When Ti4Cu3Au (space group #99) is calculated with r²SCAN, the N(EF) including spin-orbit coupling is 0.53 per eV per atom. We ran r²SCAN on ScNiPdSn (space group #216) and found that its N(EF) including spin-orbit coupling is 0.49 per eV per atom. We ran r²SCAN on MoPt6Al (space group #123) and found that its N(EF) including spin-orbit coupling is 0.54 per eV per atom. We ran r²SCAN on Rh2WGa (space group #123) and found that its N(EF) including spin-orbit coupling is 0.34 per eV per atom.